DFT results

[GGA-PBEsol] Zr2B in P-3m1: calculated band-gap energy = 0.00 eV
[r2SCAN+rVV10] Cs2Ca2Zn2Te7 in C2/m: V/N = 35.1 Å^3/atom
[PBEsol with the coupling to phonons] KSrHg2 in P4/mmm: Sommerfeld constant γ = 16.57 mJ/(mol K²)
[r2SCAN+rVV10] Na2TaWO6 in P4/mmm (remark: the magnetic order is undecided): magnetic moment = 0.00 μ_B/atom
[r2SCAN meta-GGA] Rb2(N3)Br in Pmc21: highest Γ-point phonon frequency without LO–TO splitting = 2129 cm^-1, dominant Raman peak position (120–400 cm⁻¹ window) = 175 cm^-1, Raman scattering efficiency of the strongest peak in the 120–400 cm⁻¹ range = 115.5 10⁻⁹ per cm and steradian, total Raman dS/dΩ (non-LO modes, 120–400 cm⁻¹) = 201.9 10⁻⁹ per cm and steradian, area of the most intense Raman band in the 120–400 cm⁻¹ range as a percentage of the full-spectrum area = 18 %
[GGA-PBEsol] RbIn2Ga2P2 in Immm: wavenumber of the lowest optical phonon at the Γ point = 27 cm^-1, highest Γ-point phonon frequency without LO–TO splitting = 355 cm^-1, Rb vibrational wavenumber (in phase with its own images) = 38 cm^-1
[r2SCAN+rVV10] CaIr2Si2 in I4/mmm: enthalpy of formation = -1.01 eV/atom
[r2SCAN meta-GGA] LaIrAsO in P4/nmm: V/N = 18.2 Å^3/atom
[r2SCAN+U] LiCo3MoO5 in C2/c: magnetic moment = 0.00 μ_B/atom
[r2SCAN+rVV10] scrutinyite-type SnO2: minimum optical vibrational frequency = 144 cm^-1, wavenumber of the highest vibrational mode at the Brillouin zone center with TO–LO splitting = 752 cm^-1, total width of the hyperbolic bands = 339 cm^-1
[linear response in PBEsol] Zr2MoCd in P4/mmm: dimensionless e-ph coupling constant = 0.57
[r2SCAN meta-GGA] NdV2O6(IO3) in Pbcm: ε(0) = 13.7